TiFeSi [Pnma, #62], neutral V_{Si}, 24-atom cell | PBEsol | average DOS within approximately ±0.4 eV of the Fermi level 0.811 states/eV per atom
CrIr₅ (010) surface [Cmmm, #65], 22.7 Å film | MACE-MPA-0 (machine-learned potential) | surface energy σ 2.63 J/m2
Sc2NO [C2/c], (001) surface, 11.1 Å film | HISS (remark: doubtful: it includes the strain energy of another functional's geometry) | surface energy σ 1.43 J/m2
Ca₂CuAu [Cmmm, #65] | HSE06 | calculated E_gap 0.00 eV
Nb₂FePtSn₂ [I4̄2d, #122], neutral Nb_{Fe}, 24-atom cell | r²SCAN | total spin moment ms of the cell 2.926 μB | maximum local spin moment 1.300 μB
MnFe₂Ni [P6̄m2, #187], neutral V_{Mn}, 36-atom cell | r²SCAN+rVV10 (remark: doubtful) | total spin moment ms of the cell 85.62 μB
Ta8Se3S [I4mm] | r²SCAN+D3(BJ) | mean atomic volume 18.4 Å3/atom
CaAu2GaAl, (100) film, about 8 Å thick, with Zn for the outermost Al | r²SCAN | average DOS within approximately ±0.2 eV of the Fermi level 0.506 states/eV per atom
Au₃Ag [Cmmm, #65] | r²SCAN (remark: doubtful) | average DOS within approximately ±0.4 eV of the Fermi level 0.254 states/eV per atom
PdSn₂ [Fm3̄m, #225], neutral V_{Pd}, 24-atom cell, Sn-rich | PET-OMat-S (machine-learned potential) | formation enthalpy 0.31 eV
TaW₃S₇Se [Cm, #8], neutral Wᵢ, 24-atom cell | r²SCAN+D3(BJ) (remark: doubtful: the cells may differ in a second way, such as a distortion that only some of them made, so their differences needn't come from the stated change) | max. displacement of host atoms 0.948 Å
ZrCuGa (110) surface [F4̄3m, #216], 12.5 Å film | PBEsol | surface energy σ 2.12 J/m2